Computed values

Task: estimate the HSE06 hybrid DFT result for the strontium platinum germanide SrPtGe2 (R-3m).
Answer: average DOS within approximately ±0.2 eV of the Fermi level 0.243 states/eV per atom and mean carrier speed at the Fermi energy 8.938 10⁵ m/s

Q: What does MACE-MPA-0 (machine-learned potential) give for Hf3ZrS8 (Pmmm)?
A: The ΔH_f is -1.27 eV/atom.